{"compound": "LaTc2B2", "space_group": "Fddd", "method": "r2SCAN", "density [g/cm³]": 7.54, "energy above competing phases [meV/atom]": 88, "cohesive energy [eV/atom]": 6.07, "states at Fermi level [per eV per atom]": 0.57}
{"compound": "GaInS3", "space_group": "Cmc21", "system": "(0 1 0) surface", "method": "band alignment in G0W0 (on r2SCAN's bands)", "ionisation energy by G0W0 [eV]": 7.81, "electron affinity by G0W0 [eV]": 4.78}
{"compound": "dilute solid solution of silicon in aluminum held at 265 °C and −1.5 GPa", "method": "PBEsol barriers and modes in the five-frequency model", "remark": "positive pressure is hydrostatic tension", "log10 of the solute's D in cm²/s": -15.33}
{"compound": "Ge2N4Zr", "space_group": "P-3m1", "method": "HSE06", "calculated least direct gap [eV]": 2.59}
{"compound": "ZrCu2", "space_group": "I4/mmm", "method": "r2SCAN", "energy of formation [eV/atom]": -0.11}
{"compound": "10^20.55 cm⁻³ Nb-doped WSe2 from growth at 900 °C and anion share 0.5", "method": "VASP (PBEsol with hybrid band edges)", "remark": "in holes, at the solubility limit", "log10 of the doping limit per cm³": 20.69}
{"compound": "Ni3Sr2", "space_group": "P-3m1", "method": "PBE", "net moment [μB/atom]": 0.00}
{"compound": "SrCu2(BO3)2", "space_group": "I4/mcm", "method": "r2SCAN", "density [g/cm³]": 4.08, "energy above competing phases [meV/atom]": 35, "cohesive energy [eV/atom]": 5.65, "measured": "SrCu2(BO3)2 (tetragonal, I-42m): density 4.1 g/cm³"}
{"compound": "CsGeRh", "space_group": "P4/nmm", "method": "PBE", "volume [Å³/atom]": 37.1}
{"compound": "Na2Ti3O7 (sodium trititanate)", "space_group": "P21/m", "method": "r2SCAN", "net moment [μB/atom]": 0.00}
{"compound": "fcc lanthanum", "space_group": "Fm-3m", "method": "PBE", "net moment [μB/atom]": 0.00}
{"compound": "RbLi5O3", "space_group": "P4/mmm", "method": "PBE", "energy of formation [eV/atom]": -1.58}
{"compound": "CaHPO4 (calcium hydrogen phosphate)", "space_group": "Cc", "method": "PBEsol", "density [g/cm³]": 2.99, "measured": "CaHPO4 (P-1): density 2.89 g/cm³"}
{"compound": "rock-salt SrSe", "space_group": "Fm-3m", "method": "HSE06", "calculated least direct gap [eV]": 3.74, "calculated band gap with spin-orbit coupling [eV]": 2.95, "measured": "smallest direct gap 4.47 eV (NaCl structure, 2 K, at X), band gap 3.81 eV (NaCl type, single crystal, 2 K, indirect, X conduction band to Γ valence band)"}
{"compound": "Rh3Th7", "space_group": "P63mc", "system": "(10-10) surface", "method": "r2SCAN", "work function [eV]": 2.97}
{"compound": "Ag2SbTeO7", "space_group": "Imma", "system": "neutral O vacancy, O-rich", "method": "r2SCAN", "defect formation energy [eV]": 0.40}